{"compound": "orthorhombic GeO8Si2Sn", "space_group": "Immm", "method": "PBE0@PBE", "calculated band gap [eV]": 4.76}